Calculated properties

At the binary-encounter-Bethe (BEB) theory on Hartree-Fock orbitals with an ωB97M-V threshold level, gaseous ZrCl(NH2) (name: amidochlorozirconium) (remark: not checked against measurements; Hartree-Fock's electronic state may differ from DFT's; a ground state's spin is unsure) shows an electron-impact total ionization cross section (TICS) at 8 eV of 0.344 Å², an electron-impact total ionization cross section (TICS) at 10 eV of 0.932 Å², an electron-impact total ionization cross section (TICS) at 12 eV of 1.57 Å², an electron-impact total ionization cross section (TICS) at 15 eV of 3.22 Å², an electron-impact total ionization cross section (TICS) at 20 eV of 5.74 Å² and an electron-impact total ionization cross section (TICS) at 30 eV of 8.66 Å².

According to binary-encounter-Bethe (BEB) theory on Hartree-Fock orbitals with an ωB97M-V threshold, gaseous Ga(C5Me5)Me2 (name: dimethyl(pentamethylcyclopentadienyl)gallium) (remark: not checked against measurements) has an electron-impact total ionization cross section (TICS) at 8 eV of 0.387 Å², an electron-impact total ionization cross section (TICS) at 10 eV of 1.50 Å², an electron-impact total ionization cross section (TICS) at 12 eV of 2.70 Å², an electron-impact total ionization cross section (TICS) at 15 eV of 5.22 Å², an electron-impact total ionization cross section (TICS) at 20 eV of 12.4 Å² and an electron-impact total ionization cross section (TICS) at 30 eV of 22.8 Å².

According to binary-encounter-Bethe (BEB) theory on Hartree-Fock orbitals with an ωB97M-V threshold, gaseous Co(C2Me2)(CO)(NO) (name: (2-butyne)(carbonyl)(nitrosyl)cobalt) (remark: not checked against measurements; its ionization threshold is unsure; Hartree-Fock's electronic state may differ from DFT's; spin-contaminated) has an electron-impact total ionization cross section (TICS) at 8 eV of 0.0541 Å², an electron-impact total ionization cross section (TICS) at 10 eV of 0.279 Å², an electron-impact total ionization cross section (TICS) at 12 eV of 0.868 Å², an electron-impact total ionization cross section (TICS) at 15 eV of 1.99 Å², an electron-impact total ionization cross section (TICS) at 20 eV of 4.67 Å² and an electron-impact total ionization cross section (TICS) at 30 eV of 9.72 Å².

According to binary-encounter-Bethe (BEB) theory on Hartree-Fock orbitals with an ωB97M-V threshold, gaseous Ru(CO)4(NH3) (name: amminetetracarbonylruthenium) (remark: not checked against measurements; Hartree-Fock's electronic state may differ from DFT's) has an electron-impact total ionization cross section (TICS) at 8 eV of 0.110 Å², an electron-impact total ionization cross section (TICS) at 10 eV of 0.844 Å², an electron-impact total ionization cross section (TICS) at 12 eV of 1.62 Å², an electron-impact total ionization cross section (TICS) at 15 eV of 2.84 Å², an electron-impact total ionization cross section (TICS) at 20 eV of 5.50 Å² and an electron-impact total ionization cross section (TICS) at 30 eV of 11.2 Å².

According to binary-encounter-Bethe (BEB) theory on Hartree-Fock orbitals with an ωB97M-V threshold, gaseous Co(SiH3) (name: (silyl)cobalt) (remark: not checked against measurements; Hartree-Fock's electronic state may differ from DFT's) has an electron-impact total ionization cross section (TICS) at 8 eV of 0.0183 Å², an electron-impact total ionization cross section (TICS) at 10 eV of 0.416 Å², an electron-impact total ionization cross section (TICS) at 12 eV of 1.03 Å², an electron-impact total ionization cross section (TICS) at 15 eV of 2.36 Å², an electron-impact total ionization cross section (TICS) at 20 eV of 4.29 Å² and an electron-impact total ionization cross section (TICS) at 30 eV of 6.66 Å².

According to binary-encounter-Bethe (BEB) theory on Hartree-Fock orbitals with an ωB97M-V threshold, gaseous LaCp (name: (cyclopentadienyl)lanthanum) (remark: not checked against measurements; its ionization threshold is unsure; Hartree-Fock's electronic state may differ from DFT's; a ground state's spin is unsure; spin-contaminated) has an electron-impact total ionization cross section (TICS) at 8 eV of 4.11 Å², an electron-impact total ionization cross section (TICS) at 10 eV of 6.24 Å², an electron-impact total ionization cross section (TICS) at 12 eV of 8.14 Å², an electron-impact total ionization cross section (TICS) at 15 eV of 10.3 Å², an electron-impact total ionization cross section (TICS) at 20 eV of 13.4 Å² and an electron-impact total ionization cross section (TICS) at 30 eV of 17.1 Å².

According to binary-encounter-Bethe (BEB) theory on Hartree-Fock orbitals with an ωB97M-V threshold, gaseous InCl(NMe2)2 (name: chlorobis(dimethylamido)indium) (remark: not checked against measurements) has an electron-impact total ionization cross section (TICS) at 8 eV of 0.00294 Å², an electron-impact total ionization cross section (TICS) at 10 eV of 0.414 Å², an electron-impact total ionization cross section (TICS) at 12 eV of 1.05 Å², an electron-impact total ionization cross section (TICS) at 15 eV of 3.05 Å², an electron-impact total ionization cross section (TICS) at 20 eV of 7.66 Å² and an electron-impact total ionization cross section (TICS) at 30 eV of 14.5 Å².

According to binary-encounter-Bethe (BEB) theory on Hartree-Fock orbitals with an ωB97M-V threshold, gaseous GaMe(OMe) (name: methoxo(methyl)gallium) (remark: not checked against measurements) has an electron-impact total ionization cross section (TICS) at 8 eV of 0.0504 Å², an electron-impact total ionization cross section (TICS) at 10 eV of 0.330 Å², an electron-impact total ionization cross section (TICS) at 12 eV of 0.662 Å², an electron-impact total ionization cross section (TICS) at 15 eV of 1.56 Å², an electron-impact total ionization cross section (TICS) at 20 eV of 3.72 Å² and an electron-impact total ionization cross section (TICS) at 30 eV of 6.88 Å².

At the binary-encounter-Bethe (BEB) theory on Hartree-Fock orbitals with an ωB97M-V threshold level, gaseous ZrCp2Me (name: bis(cyclopentadienyl)(methyl)zirconium) (remark: not checked against measurements; Hartree-Fock's electronic state may differ from DFT's) shows an electron-impact total ionization cross section (TICS) at 8 eV of 0.562 Å², an electron-impact total ionization cross section (TICS) at 10 eV of 1.61 Å², an electron-impact total ionization cross section (TICS) at 12 eV of 3.63 Å², an electron-impact total ionization cross section (TICS) at 15 eV of 6.59 Å², an electron-impact total ionization cross section (TICS) at 20 eV of 12.7 Å² and an electron-impact total ionization cross section (TICS) at 30 eV of 21.5 Å².

According to binary-encounter-Bethe (BEB) theory on Hartree-Fock orbitals with an ωB97M-V threshold, gaseous Ru(CO)2(PH3) (name: dicarbonyl(phosphine)ruthenium) (remark: not checked against measurements; Hartree-Fock's electronic state may differ from DFT's) has an electron-impact total ionization cross section (TICS) at 8 eV of 0.266 Å², an electron-impact total ionization cross section (TICS) at 10 eV of 0.905 Å², an electron-impact total ionization cross section (TICS) at 12 eV of 1.88 Å², an electron-impact total ionization cross section (TICS) at 15 eV of 3.41 Å², an electron-impact total ionization cross section (TICS) at 20 eV of 6.47 Å² and an electron-impact total ionization cross section (TICS) at 30 eV of 11.3 Å².

According to binary-encounter-Bethe (BEB) theory on Hartree-Fock orbitals with an ωB97M-V threshold, gaseous Zr(MeCp)2(OMe) (name: methoxobis(methylcyclopentadienyl)zirconium) (remark: not checked against measurements; Hartree-Fock's electronic state may differ from DFT's) has an electron-impact total ionization cross section (TICS) at 8 eV of 0.676 Å², an electron-impact total ionization cross section (TICS) at 10 eV of 2.00 Å², an electron-impact total ionization cross section (TICS) at 12 eV of 3.90 Å², an electron-impact total ionization cross section (TICS) at 15 eV of 7.06 Å², an electron-impact total ionization cross section (TICS) at 20 eV of 14.2 Å² and an electron-impact total ionization cross section (TICS) at 30 eV of 25.0 Å².

At the binary-encounter-Bethe (BEB) theory on Hartree-Fock orbitals with an ωB97M-V threshold level, gaseous InMe2(NEt2) (name: (diethylamido)dimethylindium) (remark: not checked against measurements) shows an electron-impact total ionization cross section (TICS) at 8 eV of 0.149 Å², an electron-impact total ionization cross section (TICS) at 10 eV of 0.611 Å², an electron-impact total ionization cross section (TICS) at 12 eV of 1.43 Å², an electron-impact total ionization cross section (TICS) at 15 eV of 3.30 Å², an electron-impact total ionization cross section (TICS) at 20 eV of 8.41 Å² and an electron-impact total ionization cross section (TICS) at 30 eV of 15.7 Å².

According to binary-encounter-Bethe (BEB) theory on Hartree-Fock orbitals with an ωB97M-V threshold, gaseous BMe(NMe3) (name: methyl(trimethylamine)boron) (remark: not checked against measurements) has an electron-impact total ionization cross section (TICS) at 8 eV of 1.24 Å², an electron-impact total ionization cross section (TICS) at 10 eV of 2.22 Å², an electron-impact total ionization cross section (TICS) at 12 eV of 2.95 Å², an electron-impact total ionization cross section (TICS) at 15 eV of 4.10 Å², an electron-impact total ionization cross section (TICS) at 20 eV of 7.23 Å² and an electron-impact total ionization cross section (TICS) at 30 eV of 12.0 Å².

At the binary-encounter-Bethe (BEB) theory on Hartree-Fock orbitals with an ωB97M-V threshold level, gaseous Fe(C2H4)(CO)3 (name: tricarbonyl(ethylene)iron) (remark: not checked against measurements; Hartree-Fock's electronic state may differ from DFT's; a ground state's spin is unsure) shows an electron-impact total ionization cross section (TICS) at 8 eV of 0.140 Å², an electron-impact total ionization cross section (TICS) at 10 eV of 0.553 Å², an electron-impact total ionization cross section (TICS) at 12 eV of 1.05 Å², an electron-impact total ionization cross section (TICS) at 15 eV of 1.92 Å², an electron-impact total ionization cross section (TICS) at 20 eV of 4.10 Å² and an electron-impact total ionization cross section (TICS) at 30 eV of 8.76 Å².

According to binary-encounter-Bethe (BEB) theory on Hartree-Fock orbitals with an ωB97M-V threshold, gaseous W(CO)3 (name: tricarbonyltungsten) (remark: not checked against measurements; Hartree-Fock's electronic state may differ from DFT's) has an electron-impact total ionization cross section (TICS) at 8 eV of 0.0268 Å², an electron-impact total ionization cross section (TICS) at 10 eV of 1.03 Å², an electron-impact total ionization cross section (TICS) at 12 eV of 2.09 Å², an electron-impact total ionization cross section (TICS) at 15 eV of 3.38 Å², an electron-impact total ionization cross section (TICS) at 20 eV of 5.80 Å² and an electron-impact total ionization cross section (TICS) at 30 eV of 9.93 Å².

According to binary-encounter-Bethe (BEB) theory on Hartree-Fock orbitals with an ωB97M-V threshold, gaseous Nb(NtBu)(NEt2)2 (name: (tert-butylimido)bis(diethylamido)niobium) (remark: not checked against measurements; Hartree-Fock's electronic state may differ from DFT's) has an electron-impact total ionization cross section (TICS) at 8 eV of 0.412 Å², an electron-impact total ionization cross section (TICS) at 10 eV of 1.09 Å², an electron-impact total ionization cross section (TICS) at 12 eV of 2.44 Å², an electron-impact total ionization cross section (TICS) at 15 eV of 5.91 Å², an electron-impact total ionization cross section (TICS) at 20 eV of 15.0 Å² and an electron-impact total ionization cross section (TICS) at 30 eV of 28.8 Å².

At the binary-encounter-Bethe (BEB) theory on Hartree-Fock orbitals with an ωB97M-V threshold level, gaseous InH2(NMe2) (name: (dimethylamido)dihydridoindium) (remark: not checked against measurements) shows an electron-impact total ionization cross section (TICS) at 8 eV of 0.0301 Å², an electron-impact total ionization cross section (TICS) at 10 eV of 0.446 Å², an electron-impact total ionization cross section (TICS) at 12 eV of 0.982 Å², an electron-impact total ionization cross section (TICS) at 15 eV of 2.27 Å², an electron-impact total ionization cross section (TICS) at 20 eV of 4.99 Å² and an electron-impact total ionization cross section (TICS) at 30 eV of 8.82 Å².

At the binary-encounter-Bethe (BEB) theory on Hartree-Fock orbitals with an ωB97M-V threshold level, gaseous Nb(OH)2 (name: dihydroxoniobium) (remark: not checked against measurements; Hartree-Fock's electronic state may differ from DFT's) shows an electron-impact total ionization cross section (TICS) at 8 eV of 0.200 Å², an electron-impact total ionization cross section (TICS) at 10 eV of 0.676 Å², an electron-impact total ionization cross section (TICS) at 12 eV of 1.25 Å², an electron-impact total ionization cross section (TICS) at 15 eV of 2.25 Å², an electron-impact total ionization cross section (TICS) at 20 eV of 4.01 Å² and an electron-impact total ionization cross section (TICS) at 30 eV of 6.38 Å².

At the binary-encounter-Bethe (BEB) theory on Hartree-Fock orbitals with an ωB97M-V threshold level, gaseous In(NMe2)2 (name: bis(dimethylamido)indium) (remark: not checked against measurements; its ionization threshold is unsure) shows an electron-impact total ionization cross section (TICS) at 8 eV of 0.134 Å², an electron-impact total ionization cross section (TICS) at 10 eV of 0.757 Å², an electron-impact total ionization cross section (TICS) at 12 eV of 1.69 Å², an electron-impact total ionization cross section (TICS) at 15 eV of 3.44 Å², an electron-impact total ionization cross section (TICS) at 20 eV of 7.49 Å² and an electron-impact total ionization cross section (TICS) at 30 eV of 13.5 Å².

At the binary-encounter-Bethe (BEB) theory on Hartree-Fock orbitals with an ωB97M-V threshold level, gaseous SiF(NH3) (name: amminefluorosilicon) (remark: not checked against measurements) shows an electron-impact total ionization cross section (TICS) at 8 eV of 0.755 Å², an electron-impact total ionization cross section (TICS) at 10 eV of 1.42 Å², an electron-impact total ionization cross section (TICS) at 12 eV of 2.15 Å², an electron-impact total ionization cross section (TICS) at 15 eV of 3.05 Å², an electron-impact total ionization cross section (TICS) at 20 eV of 4.29 Å² and an electron-impact total ionization cross section (TICS) at 30 eV of 6.30 Å².

At the binary-encounter-Bethe (BEB) theory on Hartree-Fock orbitals with an ωB97M-V threshold level, gaseous IrCp(NH3) (name: ammine(cyclopentadienyl)iridium) (remark: not checked against measurements; Hartree-Fock's electronic state may differ from DFT's) shows an electron-impact total ionization cross section (TICS) at 8 eV of 1.06 Å², an electron-impact total ionization cross section (TICS) at 10 eV of 2.48 Å², an electron-impact total ionization cross section (TICS) at 12 eV of 4.26 Å², an electron-impact total ionization cross section (TICS) at 15 eV of 6.82 Å², an electron-impact total ionization cross section (TICS) at 20 eV of 11.1 Å² and an electron-impact total ionization cross section (TICS) at 30 eV of 17.2 Å².

At the binary-encounter-Bethe (BEB) theory on Hartree-Fock orbitals with an ωB97M-V threshold level, gaseous Hf(OiPr) (name: isopropoxohafnium) (remark: not checked against measurements; its ionization threshold is unsure; Hartree-Fock's electronic state may differ from DFT's) shows an electron-impact total ionization cross section (TICS) at 8 eV of 1.06 Å², an electron-impact total ionization cross section (TICS) at 10 eV of 2.47 Å², an electron-impact total ionization cross section (TICS) at 12 eV of 3.58 Å², an electron-impact total ionization cross section (TICS) at 15 eV of 5.22 Å², an electron-impact total ionization cross section (TICS) at 20 eV of 8.20 Å² and an electron-impact total ionization cross section (TICS) at 30 eV of 12.1 Å².

According to binary-encounter-Bethe (BEB) theory on Hartree-Fock orbitals with an ωB97M-V threshold, gaseous TiCpBr2 (name: dibromo(cyclopentadienyl)titanium) (remark: not checked against measurements; Hartree-Fock's electronic state may differ from DFT's) has an electron-impact total ionization cross section (TICS) at 8 eV of 0.0102 Å², an electron-impact total ionization cross section (TICS) at 10 eV of 0.514 Å², an electron-impact total ionization cross section (TICS) at 12 eV of 1.58 Å², an electron-impact total ionization cross section (TICS) at 15 eV of 4.58 Å², an electron-impact total ionization cross section (TICS) at 20 eV of 9.41 Å² and an electron-impact total ionization cross section (TICS) at 30 eV of 15.8 Å².

According to binary-encounter-Bethe (BEB) theory on Hartree-Fock orbitals with an ωB97M-V threshold, gaseous MoCp(allyl)(CO) (name: (allyl)(carbonyl)(cyclopentadienyl)molybdenum) (remark: not checked against measurements; Hartree-Fock's electronic state may differ from DFT's; a ground state's spin is unsure) has an electron-impact total ionization cross section (TICS) at 8 eV of 0.296 Å², an electron-impact total ionization cross section (TICS) at 10 eV of 1.29 Å², an electron-impact total ionization cross section (TICS) at 12 eV of 3.02 Å², an electron-impact total ionization cross section (TICS) at 15 eV of 5.58 Å², an electron-impact total ionization cross section (TICS) at 20 eV of 10.8 Å² and an electron-impact total ionization cross section (TICS) at 30 eV of 18.6 Å².